1. [TeOF(OH)₄]- (solvent: water), octahedral, singlet: ωB97M-V/SMD//B3LYP-D4 with no outer waters Wiberg bond order of the Te–F bond 0.40, Te–O(oxo) Wiberg bond order 0.94, smallest WBI between Te and coordinated OH⁻ 0.56, WBI_max(Te–OH) 0.60